Calculated properties

compound  system  method  remark  result
Ga dangling bond with two Sb and one O back-bond near the Al2O3/Ga-terminated GaSb(001) interface  0.2 Å into the GaSb from interface 1, the upper cation-terminated (001) face of GaSb against Al2O3, total charge 0, reaction: Ga• + H2 → Ga-H + H  LC-ωPBE  one path at one site in one model; the released atom ends up bonded, not free; the products have a lower arrangement; not checked against measurements  reverse barrier 1.65 eV; reaction energy (final less initial state) 0.06 eV
a Ga dangling bond (backed by three N) near the interface of SiO2 on the polar faces of Al0.25Ga0.75N  0.6 Å into the Al0.25Ga0.75N from interface 1, the metal face, (0001), of Al0.25Ga0.75N against SiO2, total charge 0, reaction: Ga• + HF → Ga-F + H  r2SCAN+rVV10  one path at one site in one model; the released atom ends up bonded, not free; an end point may not be fully relaxed; a doubtful saddle; no saddle lies above both ends; more than one step, with one saddle converged; the path dips below its end; not checked against measurements  reverse barrier 1.07 eV
dangling bond of C3≡Si• type near the SiO2/4H-SiC(11-20) interface  0.8 Å into the 4H-SiC from interface 1, total charge 0, reaction: Si• + H2 → Si-H + H  r2SCAN+rVV10  one path at one site in one model; the end is hardly a minimum; the same calculation in HSE06 missed its lab check  reverse barrier 0.02 eV; reaction energy (final less initial state) 0.64 eV
otherwise H-saturated Si(001)(2×1)  reaction SnH3* + H* → SnH2* + H2(g) (elimination from an adsorbed fragment; the group's H leaves with the other site's H) at neighbouring atoms of two dimers in one row (Ge-SnH3 and Ge-H), 2.36 nm² surface cell  r2SCAN+rVV10  not checked against measurements; a spin crossing wasn't calculated; its electronic state is in doubt; the path's product lies well above the lowest  reverse barrier (from the adsorbed products) 0.07 eV
amorphous SiO2 with 4.1 OH groups per square nanometer  reaction O-H* + O-Zr(NMe2)3* → (O)2Zr(NMe2)2* + HNMe2 (later ligand exchange; following O-H* + Zr(NMe2)4 → O-Zr(NMe2)3* + HNMe2; the grafted Zr is bonded to one O of the surface), 1.45 nm² surface cell  ωB97M-V//r2SCAN+rVV10  r2SCAN+rVV10 missed its lab check on barriers; may be largely strain; one patch of a glass that a learned potential made; other bonds change too  reverse barrier (from the adsorbed products) 2.05 eV; overall barrier (largest rise from any state to a later one, desorption included) 0.66 eV
bare amorphous InGaZnO4  etch step COF2(g) → COF (on 1 Ga and 1 O) + F (on 2 Zn) (COF2 breaking its C-F bond), 1.16 nm² cell  rev-vdW-DF2//r2SCAN+rVV10  not checked against measurements; a higher saddle may lie on the way; one patch of a glass that a learned potential made; the path starts from an adduct; the saddle covers only a later part of the step; the saddle covers only part of the step  reverse barrier 0.77 eV
SiO2 on Si0.75Ge0.25(001) strained to Si  Si dangling bond (backed by two Si and one Ge, a model of the Pb1 centre) near the interface, 1.0 Å into the Si0.75Ge0.25 from interface 1, total charge 0, reaction: Si-H + H2O → Si-OH + H2  DFT (r2SCAN)  one path at one site in one model; the products have a lower arrangement; not checked against measurements  reverse barrier 1.48 eV; reaction energy (final less initial state) 0.59 eV
threefold-coordinated Si atom with one dangling bond and three Si neighbours, near the interface between Al2O3 and Si(001)  0.9 Å into the Si from interface 1, the upper (001) face of Si against Al2O3, total charge 0, reaction: Si-H → bare Si + H in a nearby bond  HISS  one path at one site in one model; the atom ends bonded to another, not bare; the products have a lower arrangement; the same calculation in HSE06 missed its lab check  reverse barrier 0.64 eV; reaction energy (final less initial state) 1.60 eV
Si0.5Ge0.5(001)/SiO2 interface with Si0.5Ge0.5 pseudomorphically strained to Si  Si dangling bond (backed by two Si and one Ge, a centre of the Pb family) near the interface, 0.9 Å into the Si0.5Ge0.5 from interface 1, total charge +1, reaction: Si-H + H on an anion → bare Si + H2  DFT (r2SCAN)  one path at one site in one model; a lower spin state wasn't relaxed; the same calculation in HSE06 missed its lab check  reverse barrier 0.41 eV
near-interface N dangling bond back-bonded to three Ga atoms in Al2O3/Al0.25Ga0.75N(0001)  1.0 Å into the Al0.25Ga0.75N from interface 2, the N face, (000-1), of Al0.25Ga0.75N against Al2O3, total charge 0, reaction: N• + H2 → N-H + H  RPBE  one path at one site in one model; a doubtful saddle; no saddle lies above both ends; not checked against measurements  reverse barrier 0.57 eV
silicon dangling bond with two N neighbors and one O neighbor, near the interface between Si(001) and Si4O5N2  4.1 Å into the amorphous Si4O5N2 from interface 1, total charge 0, reaction: Si-Cl + H2O → Si-OH + HCl  r2SCAN+rVV10  one path at one site in one model; an end point may not be fully relaxed; not checked against measurements  reverse barrier 0.78 eV
bare bixbyite In2O3(111)  reaction Hf(NMe2)4 → Hf(NMe2)3* + NMe2* (dissociative adsorption), 1.78 nm² surface cell  rev-vdW-DF2//r2SCAN+rVV10  r2SCAN+rVV10 missed its lab check on barriers; a higher saddle may lie on the way; charge probably enters the slab's conduction band, so it's sensitive to the k-mesh and method; the saddle covers only a later part of the step  reverse barrier 0.95 eV
missing O atom near the interface of amorphous Al2O3 with amorphous In3GaZn2O8  2.2 Å into the amorphous Al2O3 from interface 1, total charge 0, reaction: the O vacancy + H2 → 2 H on its cations  HISS  one path at one site in one model; may include a change elsewhere in the stack; not checked against measurements  reverse barrier 0.44 eV
N dangling bond (backed by three Ga) near the interface of SiO2 on the polar faces of GaN  1.0 Å into the GaN from interface 2, the N face, (000-1), of GaN against SiO2, total charge 0, reaction: N• + H2 → N-H + H  LC-ωPBE  one path at one site in one model; the products have a lower arrangement; not checked against measurements  reverse barrier 1.22 eV
otherwise H-saturated Ge(001)(2×1)  reaction Ge2H6(g) → GeH3* + GeH3* (dissociative adsorption) at the two atoms of one dimer (bare Ge and bare Ge), 2.56 nm² surface cell  HSE06-D3(BJ)//r2SCAN+rVV10 with a ωB97M-V cluster correction  r2SCAN+rVV10 missed its lab check on barriers; other bonds change too; the product isn't quite the equation's  reverse barrier 1.25 eV
Ge2O≡Si• center near the interface of HfO2/SiO2 with Si0.75Ge0.25(001) coherently strained to Si  0.4 Å into the Si0.75Ge0.25 from interface 4, the lower (001) face of Si0.75Ge0.25 against SiO2, total charge 0, reaction: Si-H + H2O → Si-OH + H2  HISS  one path at one site in one model; more than one step, with one saddle converged; the products have a lower arrangement; not checked against measurements  reverse barrier 1.58 eV
pristine Ru(0001) surface  reaction MoCl4* → MoCl3* + Cl* (further dissociation; following MoCl5 → MoCl4* + Cl*; the grafted Mo is bonded to one Ru of the surface), 1.01 nm² surface cell  r2SCAN+rVV10  not checked against measurements; other bonds change too  reverse barrier 0.68 eV
regular O atom near the a-Al2O3/a-InGaZn4O7 interface  1.9 Å into the amorphous Al2O3 from interface 1, total charge +1, reaction: O-H → H on another O, sought towards the channel's middle  DFT (r2SCAN)  one path at one site in one model; the products have a lower arrangement; not checked against measurements  reverse barrier 0.68 eV; reaction energy (final less initial state) 0.89 eV
Si(100)-(2×1), with one F on each dimer atom  etch step (*Si)2(*SiF)Si• + SF6(g) → (*Si)2(*SiF)SiF + SF5(g) (the dangling bond taking F from SF6), 1.18 nm² cell  HSE06-D3(BJ)//r2SCAN+rVV10  this method missed its lab check on barriers; its electronic state is in doubt; semilocal DFT tends to lower or remove radicals' barriers  reverse barrier (from the adsorbed products) 1.92 eV
missing O atom near the interface of amorphous HfO2 with amorphous InGa3Zn2O8  2.6 Å into the amorphous InGa3Zn2O8 from interface 2, total charge +1, reaction: H in the O vacancy → the vacancy + H on a nearby anion  hybrid DFT (HSE06)  one path at one site in one model; the products have a lower arrangement; not checked against measurements  reverse barrier 0.44 eV; reaction energy (final less initial state) 1.04 eV
(0001) surface of β-Si3N4 with 6.0 NH2 nm⁻² and 6.0 NH nm⁻²  etch step (*N)2(*NH)Si(NH2) + HF(g) → (*N)2(*NH)SiF + NH3(g) (HF replacing NH2, with a neighbouring group of the surface as the proton's relay), 1.50 nm² surface cell  r2SCAN+rVV10  this method missed its lab check on barriers; a higher saddle may lie on the way; the saddle covers only a later part of the step; the saddle covers only part of the step  reverse barrier (from the adsorbed products) 2.19 eV
chlorinated rutile TiO2(110) (2.6 terminal Cl/nm², 2.6 bridging Cl/nm²)  etch step *TiCl2 + *O + HF(g) + HF(g) → *TiCl2-F + *O-H + HF(g) (HF splitting its H-F bond over TiCl2 and O, with a second HF as the proton's relay), reactant geometry around one Ti of the site: r(Ti-O) = 1.83, 1.84, 1.96, 2.01 Å, r(Ti-Cl) = 2.47, 2.50 Å, in-plane cell area 1.15 nm²  RPBE//r2SCAN+rVV10  not checked against measurements; a barrierless path may exist; a higher saddle may lie on the way; includes the strain of a crowded layer; other bonds change too; sensitive to the slab's thickness; the barrier may be largely the molecule's release from another site; the product isn't quite the equation's; the saddle covers only a later part of the step; the saddle covers only part of the step  reverse barrier (from the adsorbed products) 0.92 eV
regular O atom near the a-HfO2/a-InGaZnO4 interface  4.0 Å into the amorphous InGaZnO4 from interface 1, total charge +1, reaction: O-H → H on another O, sought towards the channel's middle  DFT (r2SCAN)  one path at one site in one model; may include a change elsewhere in the stack; not checked against measurements  reverse barrier 0.70 eV
oxygen vacancy near the a-SiO2/a-InGaZnO4 interface (model 2)  0.5 Å into the amorphous InGaZnO4 from interface 2, total charge +2, reaction: H in the O vacancy + H on a nearby anion → the vacancy + H2  hybrid DFT (HSE06)  one path at one site in one model; an end point may not be fully relaxed; more than one step, with one saddle converged; the path dips below its end; not checked against measurements  reverse barrier 2.32 eV
an O vacancy near the interface of amorphous HfO2 on amorphous SiO2  2.0 Å into the amorphous HfO2 from interface 1, total charge 0, reaction: among the atoms of the O vacancy + H2, a step that breaks Hf-H, Hf-O, Hf-H, Hf-O, Hf-O and Hf-H and forms Hf-O, Hf-H, Hf-O, Hf-O, Hf-O, Hf-O, Hf-H, Hf-H and O-Si  DFT (r2SCAN)  one path at one site in one model; a more direct path may be much lower; may include a change elsewhere in the stack; a doubtful saddle; no saddle lies above both ends; not checked against measurements  reverse barrier 1.16 eV
Si_2O≡Si dangling bond near the interface in Si(001)/SiO2/HfO2  0.5 Å into the Si from interface 4, the lower (001) face of Si against SiO2, total charge 0, reaction: Si-H + NH3 → Si-NH2 + H2  DFT (r2SCAN)  one path at one site in one model; the products have a lower arrangement; not checked against measurements  reverse barrier 1.07 eV; reaction energy (final less initial state) 1.63 eV
vacant O site near the interface of orthorhombic-phase Hf0.5Zr0.5O2(100) on amorphous SiO2  0.3 Å into the orthorhombic Hf0.5Zr0.5O2 from interface 1, total charge 0, reaction: the O vacancy + H2 → 2 H on its cations  RPBE  one path at one site in one model; the bonds that change differ from those named; not checked against measurements  reverse barrier 1.66 eV
adsorbate-free AlN(10-10)  etch step *AlBr + HBr(g) → *AlBr-Br + H (on 1 N) (HBr splitting its H-Br bond; once the site has reacted with 1 HBr), 0.93 nm² surface cell  r2SCAN+rVV10  not checked against measurements; a barrierless path may exist; the product isn't quite the equation's  reverse barrier (from an intermediate) 2.53 eV
a Ga dangling bond (backed by two As and one O) near the interface of Al2O3 on cation-terminated In0.5Ga0.5As(001)  0.5 Å into the In0.5Ga0.5As from interface 1, the upper cation-terminated (001) face of In0.5Ga0.5As against Al2O3, total charge +1, reaction: Ga-H + H in a bond of the channel → bare Ga + H2  DFT (r2SCAN)  one path at one site in one model; the bonds that change differ from those named; the products have a lower arrangement; not checked against measurements  reverse barrier 1.06 eV
regular In–O bond near the interface between amorphous InGaZnO4 and amorphous Al2O3 on top of it  2.0 Å into the amorphous InGaZnO4 from interface 1, total charge 0, reaction: In-O + NH3 → In-NH2 + H-O  hybrid DFT (HSE06)  one path at one site in one model; the bonds that change differ from those named; an end point may not be fully relaxed; more than one step, with one saddle converged; the path dips below its end; not checked against measurements  reverse barrier 0.55 eV
fluorinated α-Al2O3(0001), with 15.3 bridging F per nm²  etch step *AlF3 + HCl(g) → *AlF3-Cl + H (on 1 O) (HCl splitting its H-Cl bond), 1.37 nm² surface cell  r2SCAN+rVV10  not checked against measurements; a lower path may exist; a surface atom is also pulled from its site; the reacting atom has left the lattice  reverse barrier 3.81 eV
GaN(0001), with three Cl for every four top Ga atoms  etch step *GaCl2 + *N + HF(g) + H2O(g) → *GaCl2-F + *N-H + H2O(g) (HF splitting its H-F bond over GaCl2 and N, with H2O as the proton's relay), 1.05 nm² surface cell  r2SCAN+rVV10  not checked against measurements; a higher saddle may lie on the way; other bonds change too; the polar slab has an unscreened field; the product isn't quite the equation's; the saddle covers only a later part of the step; the saddle covers only part of the step  reverse barrier (from the adsorbed products) 1.31 eV